DFT results

Q: What does r²SCAN give for MgRhPtSn (space group No. 119)?
A: The DOS at the Fermi level is 0.26 per eV per atom.